| formula | system | theory | remark | deformation energy of the surface [eV] | distortion energy of the adsorbate, E$_{dist}$,ads [eV] | interaction energy between the distorted adsorbate and distorted surface [eV] | nonlocal correlation contribution to the adsorption energy (dispersion) [eV] | change in zero-point energy upon adsorption [eV] | highest adsorbate harmonic frequency [cm^-1] |
|---|---|---|---|---|---|---|---|---|---|
| CO2 adsorbed on Si(100)-(2×1), with one NH2 and one H on each dimer, and every NH2 on the same side of the row | coverage 0.85 per nm², intact | r²SCAN+rVV10 | at best metastable, as a reacted form is lower in r2SCAN+rVV10 | 0.02 | 0.01 | -0.29 | -0.11 | 0.02 | 2402 |
| N$_2$H$_4$/m-HfO$_2$($\bar{1}$11), hydroxylated (terminal OH: 2.3 nm⁻², bridging OH: 2.3 nm⁻², H$_2$O: 2.3 nm⁻²) | coverage 0.76 per nm², intact | r²SCAN+rVV10 | - | 0.34 | 0.02 | -1.88 | -0.24 | 0.11 | 3507 |